DFT results

HISS+SOC gives the (100) surface plane of tetragonal CaPtAuAl2 (space group P4/nmm, #129) (4.3 Å film) (remark: doubtful) an average DOS within approximately ±0.2 eV of the Fermi level of 0.348 states/eV per atom.